Simulation summary

When Cd2SeO (P-4m2) is calculated with PBEsol+D3 (remark: doubtful: the cell and its end members may not have kept one structure), the ΔH_mix relative to CdSe (F-43m) and CdO (F-43m) is 72.97 meV atom⁻¹.